compound  space group  system  theory  remark  result
InAlP2  P-4m2  W on In's site  r2SCAN with HSE06 band edges  spin-orbit coupling matters here, and is left out; less sure for a partly filled d or f shell; a charge may not be stable  trap level Et − Ev (2+/+) 0.20 eV; trap depth Ec − Et (2+/+) 2.06 eV
CH2 on Te's site in free-standing monolayer 2H-MoTe2  -  -  r2SCAN+rVV10+SOC  such values missed their lab check  trap level Et − Ev (0/−) 1.12 eV; trap depth Ec − Et (0/−) -0.08 eV; absolute (0/-1) transition level (vacuum level = 0) -3.83 eV
InAl3As4  P-43m  Pt on In's site, an ordered alloy  r2SCAN with HSE06 band edges  spin-orbit coupling matters here, and is left out; less sure for a partly filled d or f shell  trap level Et − Ev (+/0) 0.55 eV; trap depth Ec − Et (+/0) 1.61 eV; trap level Et − Ev (0/−) 1.19 eV; trap depth Ec − Et (0/−) 0.96 eV; trap level Et − Ev (−/2−) 1.66 eV; trap depth Ec − Et (−/2−) 0.49 eV
cubic Sc2O3  Ia-3  ruthenium substituting for scandium, site 8a, first coordination shell 6 × O, average site–O distance 2.12 Å  r2SCAN with HSE06 band edges  not converged with the cell's size; less sure for a partly filled d or f shell; a charge may not be stable; an unsure finite-size correction; the carriers may be the host's own; the host's gap may be too narrow  trap level Et − Ev (4+/3+) 0.02 eV; trap depth Ec − Et (4+/3+) 5.67 eV
monoclinic ZrO2  P2_1/c  phosphorus substituting for oxygen, 4e Wyckoff site with mixed coordination by zirconium (3) and oxygen (1), ⟨d⟩ = 2.21 Å over all neighbours  r2SCAN with HSE06 band edges  an unsure finite-size correction; the host's gap may be too narrow; this method missed its lab check  trap level Et − Ev (7+/5+) 2.07 eV; trap depth Ec − Et (7+/5+) 3.13 eV
θ-Al2O3  C2/m  oxygen monovacancy, O site type: 3 × Al at mean 1.79 Å, spin polarization 0 μB at q = 0 and 1 μB at q = -1  HSE06  -  trap level Et − Ev (0/−) 6.51 eV; trap depth Ec − Et (0/−) 0.07 eV
W dissolved interstitially in a-SiCN:H with 39% H  -  mean over the most stable site of each cell  PBEsol on r2SCAN geometries  not checked against measurements; the glass is a bond-switching model; this method may prefer other sites; inside a band  trap level Et − Ev (3+/2+) -0.86 eV
HfO2  Pca21  In on Hf's site, net spin 0 μB at charge -1 and 1 μB at charge -2  r2SCAN  one charge is never the lowest (negative U); one charge would lose its carrier to a band; the host itself traps this carrier about as well; this method missed its lab check  trap level Et − Ev (−/2−) 5.18 eV; trap depth Ec − Et (−/2−) -0.24 eV
zinc-blende ZnS  F-43m  interstitial H, net spin 1 μB at charge 0 and 0 μB at charge -1  HISS  one charge is never the lowest (negative U); this method missed its lab check  trap level Et − Ev (0/−) 2.01 eV; trap depth Ec − Et (0/−) 1.91 eV
galena (PbS)  Fm-3m  interstitial Mg  r2SCAN+rVV10 with HSE06 band edges + a hydrogenic model with r2SCAN's band mass  a lower state may be missing; spin-orbit coupling matters here, and is left out; this method missed its lab check  trap level Et − Ev (2+/+) 0.80 eV; trap depth Ec − Et (2+/+) 0.00 eV; trap level Et − Ev (+/0) 0.80 eV; trap depth Ec − Et (+/0) 0.00 eV
hexagonal La2O3  P-3m1  F on O's site next to Hf on La's site, in its lowest form at each charge  r2SCAN  not checked against measurements  trap level Et − Ev (+/−) 4.02 eV; pressure derivative of the (+1/-1) level position above the valence-band maximum 9 meV/GPa; pressure dependence of the (+1/-1) level depth below EC, d(EC − ET)/dP -7 meV/GPa
Si_Se defect in a free-standing 1T-ZrSe2 monolayer  -  -  r2SCAN+rVV10  depends on the cell's size; a carrier spreads over the cell; one charge is never the lowest in HSE06 (negative U); such values missed their lab check  trap level Et − Ev (0/−) 0.79 eV; trap depth Ec − Et (0/−) 0.05 eV; absolute (0/-1) transition level (vacuum level = 0) -5.20 eV
rhombohedral NbLiO3  R3c  cobalt substituting for niobium  HSE06  less sure for a partly filled d or f shell; an unsure finite-size correction; the carriers may be the host's own; a charge may not be stable; the host's gap is unsure; this method missed its lab check  trap level Et − Ev (6+/5+) 0.47 eV; trap depth Ec − Et (6+/5+) 4.66 eV
rhombohedral perovskite AlLaO3  -  fluorine substituting for oxygen complexed with magnesium substituting for aluminum, lowest formation energy configuration for each q  HSEsol  not checked against measurements  trap level Et − Ev (2+/+) 0.05 eV
one additional Rh atom in a densified amorphous SiO2 network  -  mean over the most stable site of each cell  PBEsol on r2SCAN geometries  not checked against measurements; the glass is a bond-switching model; inside a band  trap level Et − Ev (3+/2+) -0.38 eV
ordered Hf0.5Zr0.5O2  Pc  oxygen divacancy, Hf2Zr2-coordinated O site (⟨d⟩ 2.19 Å) and Hf2Zr2-coordinated O site (⟨d⟩ 2.19 Å), net magnetization 0 μB at charge 0, 1 μB at charge -1, charge 0 in a metastable form  HSE06  one charge is never the lowest (negative U)  trap level Et − Ev (0/−) 4.96 eV; trap depth Ec − Et (0/−) 0.66 eV
2H-WSe2  P63/mmc  Re on W's site, net spin 1 μB at charge 0 and 0 μB at charge -1  HISS  probably too deep; this method missed its lab check  trap level Et − Ev (0/−) 1.42 eV; trap depth Ec − Et (0/−) 0.12 eV
cubic BAs  F-43m  silicon substituting for arsenic complexed with an interstitial hydrogen atom, lowest formation energy configuration for each q  HSE06  the pair may not be bound; not checked against measurements  trap level Et − Ev (0/2−) 1.81 eV; pressure derivative of the (0/-2) level position above the valence-band maximum 1 meV/GPa; pressure dependence of the (0/-2) level depth below EC, d(EC − ET)/dP -8 meV/GPa
cubic Y2O3  Ia-3  Ca on Y's site, on the 8a site with 6 O neighbours at a mean 2.28 Å  DD-RSH-CAM  the host's gap may be too wide; set by a bond between the host's own atoms, which hardly bind the guest; this method missed its lab check  trap level Et − Ev (2+/+) 0.98 eV; trap depth Ec − Et (2+/+) 6.10 eV
Cl_Se–V_Se complex with the vacancy across the layer in free-standing monolayer 2H-MoSe2  -  -  r2SCAN+rVV10  such values missed their lab check  trap level Et − Ev (+/0) 0.46 eV; trap depth Ec − Et (+/0) 1.11 eV; absolute (+1/0) transition level (vacuum level = 0) -5.12 eV; trap level Et − Ev (0/−) 1.42 eV; trap depth Ec − Et (0/−) 0.15 eV; absolute (0/-1) transition level (vacuum level = 0) -4.16 eV
ordered Mg0.25Zn0.75Se  P-43m  interstitial tantalum atom, chemically ordered alloy  G₀W₀@r2SCAN + r2SCAN relaxation energies  a lower state may be missing; spin-orbit coupling matters here, and is left out; less sure for a partly filled d or f shell; a charge may not be stable; an unsure finite-size correction; the host's gap may be too narrow; not converged with the cell's size; not checked against measurements  trap level Et − Ev (5+/4+) 0.32 eV
cubic diamond (C)  -  substitutional arsenic complexed with a carbon interstitial, lowest formation energy configuration for each q  DD-r2SCAN  -  trap level Et − Ev (0/−) 4.49 eV; pressure derivative of the (0/-1) level position above the valence-band maximum 2 meV/GPa; pressure dependence of the (0/-1) level depth below EC, d(EC − ET)/dP 4 meV/GPa
CaF2  Fm-3m  rhenium substituting for calcium  HSE06  spin-orbit coupling matters here, and is left out; less sure for a partly filled d or f shell; a charge may not be stable; the host's gap may be too narrow  trap level Et − Ev (0/−) 7.41 eV; trap depth Ec − Et (0/−) 2.03 eV; trap level Et − Ev (−/2−) 7.64 eV; trap depth Ec − Et (−/2−) 1.80 eV; trap level Et − Ev (3−/4−) 9.42 eV; trap depth Ec − Et (3−/4−) 0.02 eV
YAG (Al5Y3O12)  Ia-3d  lithium substituting for aluminum, Wyckoff position 24d, coordinated by 4 O at an average distance of 1.77 Å  r2SCAN with HSE06 band edges + a polaron self-interaction correction  the host's gap may be too narrow; the carriers probably lie mostly on the host's atoms  trap level Et − Ev (−/2−) 2.15 eV; trap depth Ec − Et (−/2−) 4.11 eV